DFT results

Compound; Space group; Functional; BSE-calculated cross-section σ at the first peak of the lithium K-edge NEXAFS spectrum [Mb]
Rb2LiAlF6; Fm-3m, #225; the Bethe-Salpeter equation for an X-ray absorption spectrum (on r2SCAN's bands); 30
Li2(BH4)Cl; I41/a, #88; the Bethe-Salpeter equation for an X-ray absorption spectrum (on r2SCAN's bands); 20.3